{"formula": "titanium zirconium selenide Ti4ZrSe10", "sg": "P-3m1, trigonal", "xc": "HSE06+D3(BJ)", "remark": "doubtful", "theoretical smallest direct gap [eV]": 0.739}
{"formula": "MgCd4S3Se2", "sg": "R3m", "xc": "LDA", "mean electron effective mass [m_e]": 0.09}
{"formula": "MgSc2SiO6", "sg": "R-3", "xc": "PBEsol", "mean electron effective mass [m_e]": 1.70}
{"formula": "intermetallic Mo3Al4", "sg": "I4/mmm, tetragonal", "xc": "PET-OMat-S (machine-learned potential)", "lowest optical phonon at the zone centre (negative if imaginary) [cm⁻¹]": 112.6}